{"compound": "reaction Ir(CH2CHCH2)3(g) → Ir(s) + 3/2 CH3CHCH2(g) + 3/2 CH2CCH2(g)", "method": "ωB97M(2) with measured sublimation enthalpies", "remark": "the same calculation in ωB97M-V missed its lab check", "heat of reaction at 298 K (ΔH) [eV]": 1.50}
{"compound": "reaction MoF5(g) + 5/2 H2(g) → Mo(s) + 5 HF(g)", "method": "CCSD(T) with measured sublimation enthalpies", "heat of reaction at 298 K (ΔH) [eV]": -1.10}